Task: estimate the r2SCAN ΔSCF on r2SCAN+rVV10 geometries result for a surface O atom (bonded to H and Zn, and to Hf of the adsorbate; accepting an H bond from O; 0.1 Å above the adsorbate-free surface's top heavy atom) beside the adsorbed product of the step O-H* + Hf(NEtMe)4 → O-Hf(NEtMe)3* + HNEtMe on hydroxylated w-ZnO(10-10), 3.0 OH_t + 3.0 OH_b + 3.0 H2O per nm² (areal coverage of 0.75 per square nanometer) (remark: its lab check passed, but had no case like this; the product may have lower forms).
Answer: core-level O 1s binding energy (from the vacuum level of the adsorbate-free surface, calibrated to one measured line) 536.47 eV, core-level O 1s binding-energy shift (relative to the substrate's own line) 1.51 eV, initial-state part of the O 1s shift (relative to the substrate's own line) 0.47 eV and final-state (screening) part of the O 1s shift (relative to the substrate's own line) 1.04 eV

Task: estimate the PBEsol ΔSCF on r2SCAN+rVV10 geometries result for a surface O atom (bonded to H and Si, and to Ti of the adsorbate; level with the adsorbate-free surface's top heavy atom) beside intact adsorbed Ti(OMe)4 on OH- and H-passivated Si(100)-2×1 (one of each per dimer, OH lining one side of the row and H the other) (areal coverage of 0.85 per square nanometer) (remark: its lab check passed, but had no case like this; the surface is metastable, as it has a lower form; at best metastable, as a reacted form is lower).
Answer: core-level O 1s binding energy (from the vacuum level of the adsorbate-free surface, calibrated to one measured line) 536.83 eV

Task: estimate the r2SCAN ΔSCF on r2SCAN+rVV10 geometries result for a surface O atom (bonded to H and Si, and to La of the adsorbate; level with the adsorbate-free surface's top heavy atom) beside the adsorbed product of the step O-La(C5H5)2* + O3 → O-La(C5H5)(C5H5O3)* (earlier: LaCp3 binds at O-H and loses Cp as CpH) on α-cristobalite SiO2(101) slab with single (Q3) silanols at a coverage of 4.9 nm⁻² (areal coverage of 0.61 per square nanometer) (remark: its lab check passed, but had no case like this; the product may have lower forms).
Answer: core-level O 1s binding energy (from the vacuum level of the adsorbate-free surface, calibrated to one measured line) 539.12 eV, core-level O 1s binding-energy shift (relative to the substrate's own line) 1.15 eV, initial-state part of the O 1s shift (relative to the substrate's own line) 0.87 eV and final-state (screening) part of the O 1s shift (relative to the substrate's own line) 0.28 eV

Task: estimate the PBEsol ΔSCF on r2SCAN+rVV10 geometries result for a surface O atom (bonded to 2 Hf, and to Al of the adsorbate; 0.4 Å below the adsorbate-free surface's top heavy atom) beside reacted AlCl3 (split into AlCl2 (on Hf and O) and Cl (on Hf)) on hydroxylated monoclinic HfO2(001) surface (7.6 bridging OH/nm²) (areal coverage of 0.95 per square nanometer) (remark: its lab check passed, but had no case like this; other products may be lower).
Answer: core-level O 1s binding energy (from the vacuum level of the adsorbate-free surface, calibrated to one measured line) 535.53 eV and core-level O 1s binding-energy shift (relative to the substrate's own line) 0.12 eV

Q: What does r2SCAN ΔSCF on r2SCAN+rVV10 geometries give for an O atom (bonded to P, and to Ti of the surface) of intact adsorbed BuPO3H2 on (001)-oriented anatase TiO2 after surface hydroxylation (4.7 × 10¹⁴ terminal OH groups/cm²) (areal coverage of 0.78 per square nanometer) (remark: its lab check passed, but had no case like this; the real surface's full reconstruction is left out)?
A: The core-level O 1s binding energy (from the vacuum level of the adsorbate-free surface, calibrated to one measured line) is 537.02 eV, the core-level O 1s binding-energy shift (relative to the substrate's own line) is 1.36 eV, the initial-state part of the O 1s shift (relative to the substrate's own line) is 0.01 eV and the final-state (screening) part of the O 1s shift (relative to the substrate's own line) is 1.35 eV.

Q: What does HSE06 ΔSCF on r2SCAN+rVV10 geometries give for an O atom (bonded to C, and to Zr of the surface) of intact adsorbed RuCpEt(CO)2 on hydroxylated monoclinic ZrO2(-111), with 4.5 bridging OH per nm² (coverage 0.75 per nm²) (remark: its lab check passed, but had no case like this)?
A: The core-level O 1s binding energy (from the vacuum level of the adsorbate-free surface, calibrated to one measured line) is 538.58 eV and the core-level O 1s binding-energy shift (relative to the substrate's own line) is 3.95 eV.

Task: estimate the HSE06 ΔSCF on r2SCAN+rVV10 geometries result for a surface O atom (bonded to H and 2 Al, and to Al of the adsorbate; donating 2 H bonds to O; 0.1 Å above the adsorbate-free surface's top heavy atom) beside the adsorbed product of the step O-H* + AlH3(NEtMe2) → O-AlH2(NEtMe2)* + H2 on hydroxylated (0001) surface of α-Al2O3 with a bridging OH density of 15.3 nm⁻² (areal coverage of 0.73 per square nanometer) (remark: its lab check passed, but had no case like this; the product may have lower forms).
Answer: core-level O 1s binding energy (from the vacuum level of the adsorbate-free surface, calibrated to one measured line) 535.91 eV and core-level O 1s binding-energy shift (relative to the substrate's own line) 1.76 eV

Task: estimate the PBEsol ΔSCF on r2SCAN+rVV10 geometries result for an O atom (in C3H7O; bonded to C, and to Si of the surface) of reacted AlMe2(OiPr) (split into Al (on N), 2 × CH3 (on Si) and C3H7O (on Si)) on bare (0001) face of beta-Si3N4 (areal coverage of 0.67 per square nanometer) (remark: its lab check passed, but had no case like this; the surface is metastable, as it has a lower form; other products may be lower).
Answer: core-level O 1s binding energy (from the vacuum level of the adsorbate-free surface, calibrated to one measured line) 537.55 eV